Calculated properties

formula; symmetry; functional; phonon energy at which the cumulative resistivity at 77 K reaches 50% of its total [meV]
MoSi2-type Ti2Pd; I4/mmm; r²SCAN; 12
cubic ZrRuSb; #216; PBEsol + SOC; 14
tetragonal NbW6Mo; #123; PBEsol + SOC; 20
half-Heusler MgNiSb; F-43m; r²SCAN; 17
tetragonal La7Ni16; #121; r²SCAN; 9.2
tetragonal YNiB4; #139; r²SCAN; 20
tetragonal BaCu2As2; #139; r²SCAN; 6.2
MgRhIr2; Imm2; r²SCAN; 16
orthorhombic LaNi2In; #51; r²SCAN; 9.5
Heusler Ru2TiGa; -; r²SCAN; 18
cubic Sc3TlB; #221; r²SCAN; 14
hexagonal LaPd6Si4; #187; r²SCAN; 12
hexagonal HfMoAs; #189; PBEsol + SOC; 15
hexagonal Hf; #194; PBEsol + SOC; 10
C14 Laves phase DyMg2; #194; r²SCAN; 7.9
Sc4Sb3Se; Cmmm; r²SCAN; 19
tetragonal MgPt5P; #123; r²SCAN; 11
cubic Sr3Ir4Sn4; #217; PBEsol + SOC; 10
orthorhombic LaNiC2; #38; r²SCAN; 13
hexagonal WRu7; #187; r²SCAN; 22
orthorhombic TmPt2Si; #62; r²SCAN; 8.9
tetragonal CoNiSi4; #123; r²SCAN; 18
Ti2Ge; P-62m; r²SCAN; 17
cubic Laves phase HfW2; -; r²SCAN; 18
Heusler YAu2In; -; PBEsol + SOC; 4.1
tetragonal SrPd2Ge2; #139; r²SCAN; 6.8
orthorhombic La2Rh2Au; #65; r²SCAN; 5.8
trigonal Nb2CTeS; #156; PBEsol + SOC; 19
trigonal HfZr2C3; #164; r²SCAN; 19
orthorhombic WPt; #51; PBEsol + SOC; 16
orthorhombic Ca2Pd2Ge; #43; r²SCAN; 10
LaNiSi2; Cmcm; r²SCAN; 16